{"compound": "pristine iridium (111) substrate", "system": "surface Ir atom (bonded to 9 Ir, and to Mo of the adsorbate; level with the adsorbate-free surface's top heavy atom) beside intact adsorbed MoOCl4, coverage 0.98 × 10¹⁴ cm⁻²", "method": "r2SCAN on r2SCAN+rVV10 geometries", "remark": "partly dissociated, with a bond stretched by over 18%; at best metastable, as a reacted form is lower", "ground-state Bader charge of Ir [e]": -0.20, "q_Bader(Ir) with the core hole (hole charge included) [e]": -0.35}